Computed values

| Compound | Symmetry | Case | Functional | Remark | Defect formation enthalpy ΔH$_f$ [eV] |
|---|---|---|---|---|---|
| CrPSe$_4$ | P$\bar{1}$ | neutral Se monovacancy (site 2 of 4), 36-atom cell, μ$_i$ = μ$_i$(pure element) | r2SCAN | doubtful: it includes the strain energy of another functional's geometry | 0.89 |